Calculated properties

With r²SCAN, we obtain for an O vacancy next to 2 substitutional N on 2 neighboring O sites, near the interface of amorphous HfO₂ on amorphous In₃GaZn₂O₈ (in the amorphous In₃GaZn₂O₈, 0.5 Å away from interface 1) (remark: one site in one model; the glass itself may hold the carrier; the defect moves or rebonds away from this site; a nearby site is lower; a lower state of another sort isn't counted; the same calculation in HSE06 missed its lab check) a transition level above valence band of amorphous In3GaZn2O8 (+4/0) of 1.01 eV.
With HISS, we obtain for complex of one oxygen vacancy and 2 hydrogen atoms near the a-Al₂O₃/a-In₃GaZn₂O₈ interface (in the amorphous In₃GaZn₂O₈, 0.4 Å away from interface 1) (remark: one site in one model; the glass itself may hold the carrier; the passivant doesn't stay bonded at the defect; the same calculation in HSE06 missed its lab check) a transition level above valence band of amorphous In3GaZn2O8 (+4/+2) of 2.88 eV.